Computed values

reaction Ta(CH3)3Cl2(g) + 2 Si3H8(g) → TaSi2(s) + SiCl2(g) + 3 SiH3CH3(g) + 7/2 H2(g)
functional: CCSD(T) with measured sublimation enthalpies and rev-vdW-DF2's formation energy of the solid
298 K reaction enthalpy: -2.92 eV

amorphous In-Ga oxide (In:Ga = 2:1), O atom (bonded to 4 In; 2.86 Å from the defect) at interstitial H (charge -1; as a hydroxyl; nearest metals In at 2.5 Å, Ga at 2.5 Å, In at 2.6 Å, In at 2.6 Å and In at 2.9 Å)
functional: LAK on r²SCAN geometries
remark: such values missed their lab check; a learned potential made the glass; it may ionize in a larger cell; metals trap two of the electrons, and in HSE06 such forms are almost never as stable as charge +1; includes a lasting rearrangement of the glass
oxygen-17 quadrupolar coupling C_Q: -2.60 MHz

gaseous AlHBr2, name: dibromohydridoaluminium
functional: binary-encounter-Bethe (BEB) theory on Hartree-Fock orbitals with an ωB97M-V threshold
remark: not checked against measurements
total EI cross section (100 eV): 10.1 Å²
total EI cross section (200 eV): 7.47 Å²
total EI cross section (500 eV): 4.14 Å²
total EI cross section (1000 eV): 2.45 Å²

bare W(110) surface, reaction [C4H10O3P]H* + Hf(NEtMe)4 → [C4H10O3P]Hf(NEtMe)3* + HNEtMe (Hf(NEtMe)4 = tetrakis(ethylmethylamido)hafnium) at a full inhibitor layer of butylphosphonic acid (bound by BuPO3H2 → PC4H10O3* + ½ H2; 5.4 per nm²), less one molecule per cell,, A = 1.48 nm² per cell
functional: r²SCAN+rVV10
remark: not checked against measurements; a chelated product may be lower; a product has no bond to the surface, and might desorb; the reference layer relaxed to a lower form
reaction energy from the separated reactants to the adsorbed products: 0.23 eV

the gas-phase reaction AsMe3 + H2O → AsMe2(OH) + CH4
functional: CCSD(T)//PBE0-D3(BJ)
remark: not checked against measurements; the barrier from the reactants' complex may be much higher
enthalpy of activation at 298 K (one step, relative to separated reactants): 261.7 kJ mol⁻¹

a-InGaZnO (In:Ga:Zn = 4:2:3), H atom (neighbours Zn at 1.80 Å (which has 4 O), In at 2.04 Å (5 O); nearest O at 2.31 and 2.46 Å) at interstitial H (charge 0; as H on metal; nearest metals Zn at 1.8 Å, In at 2.0 Å, Zn at 3.1 Å, In at 3.1 Å and Zn at 3.1 Å)
functional: HSE06 on r²SCAN geometries
remark: a learned potential made the glass; the structure isn't a minimum in HSE06; this form is never the stable one in HSE06
one-third of the trace of the ¹H hyperfine tensor: 691 MHz
principal ¹H hyperfine coupling constant of least magnitude: 689 MHz
principal value of A(¹H) with the second-largest magnitude: 690 MHz
largest-magnitude principal value of the ¹H hyperfine tensor: 696 MHz

Nb in place of Ga at the 180° domain wall on (10-10) in wurtzite GaN, the zigzag inversion boundary IDB*, charge +2, one defect per 99 Å² of wall
functional: r²SCAN+rVV10
distance from Nb to its nearest bonded neighbour at the lowest-energy domain-wall site: 1.93 Å
QB(Nb), lowest-energy site at the wall: 2.40 e
shortest bond distance around Nb in the more stable domain: 1.95 Å
net Bader charge of Nb in the lower-energy domain: 2.39 e

4H-SiC (P63mc), Sc on Si's site, on the 2a site with 4 C neighbours at a mean 1.88 Å
functional: DFT (r2SCAN)
QTAIM charge of the Sc atom with the defect in the -1 charge state: 1.74 e

CuAl2 (I4/mcm), free-standing 1.41 nm thick (110) film, 13 atomic layers, both faces Al-terminated and cut 1.35 Å above the next Al layer, 300 K, current along [001]
functional: RPBE on rescaled r²SCAN geometries
remark: not checked against measurements
width-normalized ballistic conductance at ΔEF = -0.2 eV: 13.9 G₀/nm
width-normalized ballistic conductance at ΔEF = -0.1 eV: 13.2 G₀/nm
width-normalized ballistic conductance at ΔEF = +0.1 eV: 14.5 G₀/nm
width-normalized ballistic conductance at ΔEF = +0.2 eV: 14.4 G₀/nm

β-Si3N4 (P63/m), Ti on Si's site, in its lowest form at each charge
functional: DD-r²SCAN
remark: not checked against measurements
(−/2−) double acceptor level above the valence band: 5.97 eV
d(ET − EV)/dp, -1/-2 level: 14 meV/GPa
pressure coefficient of the depth of the (-1/-2) charge transition level below the conduction band edge: 0 meV/GPa

the Ir vacancy on Ir/Si-terminated MnP-type IrSi(010), ideal cut
functional: RPBE
remark: the same calculation in r2SCAN missed its lab check on pure metals' adatoms; the perfect crystal would probably distort at 0 K; a lower path may exist; this ideal face wouldn't be stable in equilibrium; the crystal distorts easily, so it may depend on the cell
migration energy along [100]: 0.98 eV
migration barrier perpendicular to [100]: 2.33 eV

gaseous HfO(OH)2, name: dihydroxooxohafnium
functional: ωB97M-V//ωB97X-D3(BJ)
O 2p contribution to the orbital from which the electron is removed in vertical ionisation: 84 %
Hf 5d contribution to the orbital from which the electron is removed in vertical ionisation: 12 %
root-mean-square orbital radius r_rms of the electron removed by vertical ionization: 1.1 Å

gaseous GaCl2(OSiMe3)⁺, doublet, cation of: dichloro(trimethylsiloxo)gallium
functional: ωB97X-D3(BJ)
stockholder (Hirshfeld) charge on Ga: 0.65 e
algebraically smallest Hirshfeld charge of an individual chlorine atom: -0.13 e
maximum Cl partial atomic charge (Hirshfeld): -0.10 e
Hirshfeld charge on the trimethylsiloxo ligand: 0.58 e
Hirshfeld spin population ρ_spin(Ga): 0.00
Hirshfeld ρs per Cl atom: 0.00

oxidation of Si(GeH3)2F–GeH3 (SiGe model cluster) at the Si–Ge bond by CH3COOOH(aq), 3 extra explicit H2O, [etchant] = 1 M, multistep oxidation pathway
functional: B3LYP-D4/C-PCM
remark: this method missed its lab check; ωB97M-V's barriers for Ge and SiGe are far above those from measured etch rates
Gibbs free energy rise ΔG (25 °C, between the two barrier-defining points of ωB97M-V): 66.5 kJ mol⁻¹

(101) surface of α-cristobalite SiO2 with a single-silanol density of 4.9 nm⁻², C atom (in C10H24MoN3; bonded to 3 H and C; one of 6 alike) of the adsorbed product of the step O-H* + Mo(NtBu)2(NMe2)2 → O-Mo(NtBu)2(NMe2)* + HNMe2, adsorbed at a surface density of 0.61 × 10¹⁴ per cm²
functional: r²SCAN on r²SCAN+rVV10 geometries
remark: the product may have lower forms
Bader charge on C in the ground state: 0.02 e
final-state partial charge on C from Bader analysis, including the charge of the core hole: -1.12 e
screening electrons gained by the adsorbate with the core hole (Bader count, which overstates charge transfer): 0.07
initial-state C 1s CLS range over like atoms (max − min): 0.34 eV

freestanding (100)-oriented monoclinic Hf0.5Zr0.5O2 (P21/c) thin film with a thickness of 6 cation layers, alternating Hf/Zr planes, 1 extra O in peroxide form per face per 27 Å² cell
functional: r²SCAN+rVV10
remark: not checked against measurements
mean bond length of peroxide O bound to 2 cations (at the face with the higher vacuum level): 2.16 Å
mean Bader charge of peroxide O bound to 2 cations (at the face with the higher vacuum level): -0.69 e

one Na atom on free-standing monolayer 1H-MoS2 with O in place of both S atoms of one column, where it lands
functional: r²SCAN+rVV10
Bader charge of Na: 0.92 e
nearest-neighbour Na–O distance: 2.19 Å
nearest-neighbour Na–S distance: 2.88 Å

Si-Si scission by HCl(aq) (Si model cluster: SiH(SiH3)2-SiH3), explicit solvation by 3 extra waters, 1 molar etchant in preassociated form, direct channel, not via an adduct
functional: ωB97M-V/SMD//B3LYP-D4
remark: this method missed its lab check; the change with temperature is unreliable
Gibbs energy of activation at 80 °C taken as the largest increase from the reactants or any preceding minimum: 146.5 kJ mol⁻¹
log10 of the pseudo-first-order Eyring rate constant per bond in s⁻¹ at 80 °C and 1 mol/L preassociated etchant: -8.8

Mo(110)-(2×1) with 0.5 ML of O in threefold hollow sites, C atom (in C2H6N; bonded to 3 H and N; one of 2 alike) of reacted ZrCp(NMe2)3 (split into C9H17N2Zr (on Mo and O) and C2H6N (on Mo)), adsorbed at a surface density of 0.89 × 10¹⁴ per cm²
functional: RPBE ΔSCF on r²SCAN+rVV10 geometries
remark: not checked against measurements; other products may be lower
C 1s binding energy shift relative to C bonded to 3 H and N in gas-phase CpZr(NMe2)3, with the work function of the adsorbate-free surface added: -0.62 eV

argutite (germania), H at an interstitial site neighboring a Ge-site vacancy (H_i–V_Ge), global-minimum configuration found for each charge state
functional: hybrid DFT (HSE06)
remark: not checked against measurements
formation energy change ΔE_form at the VBM for defect charge -3 and a -1.5% hydrostatic change in cell volume: 175 meV
formation energy change ΔE_form at the VBM for defect charge -3 and a +1.5% hydrostatic change in cell volume: -189 meV
formation enthalpy change of the defect in charge state -3 with -2% equibiaxial strain in the (001) plane, Fermi energy at the valence-band edge: 459 meV
formation enthalpy change of the defect in charge state -3 with +2% equibiaxial strain in the (001) plane, Fermi energy at the valence-band edge: -495 meV
strain-induced shift in formation energy for the lowest-energy defect orientation, uniaxial stress along [100], -1% strain, q = -3, EF = E_VBM: 83 meV
strain-induced shift in formation energy for the lowest-energy defect orientation, uniaxial stress along [100], +1% strain, q = -3, EF = E_VBM: -52 meV

vapor-phase conversion of NiCl2 and CH3 into NiCl and CH3Cl by an abstraction mechanism
functional: ωB97X-D3(BJ)
q_Hirshfeld(Ni) in product 1: 0.33 e
newly formed C–Cl bond distance in product 2: 1.77 Å
Mayer's bond order for the new carbon-chlorine bond in the second-listed product: 0.97
Hirshfeld charge at the C center of the second product: -0.08 e

SiH4 coadsorbed with acac on Ir(111) (acac preadsorbed at 3.1 nm⁻²), 1.61 nm² cell, acac: acetylacetonate
functional: optB88-vdW//rev-vdW-DF2
remark: the layer has a lower arrangement that the search missed; the search may have missed a lower arrangement of the layer; a rough estimate, and no saddle
energy required to push the molecule through the adsorbed layer, relative to the gas: 0.23 eV

3C-GaP, Tc-for-Ga substitution, spin magnetic moments of 1 and 0 μB in charge states +1 and 0, respectively
functional: DD-r²SCAN
(+/0) donor level above the valence band: 0.30 eV
(+/0) donor level below the conduction band: 2.06 eV

α-Al2O3 (0001) surface without adsorbates, etch step *Al + *OH + HBr(g) → *Al-Br + H2O(g) (HBr turning OH into H2O; once the site has reacted with 1 HBr), simulation cell of 1.37 nm²
functional: r²SCAN+rVV10
remark: not checked against measurements; the barrier may be largely the molecule's release from another site
intrinsic activation barrier (referenced to the adsorbed reactants): 0.68 eV
transition-state energy relative to the separated reactants: -0.32 eV
reverse activation barrier with respect to the adsorbed final state: 0.63 eV
overall activation barrier including desorption (largest uphill energy difference from any state to a later one): 1.67 eV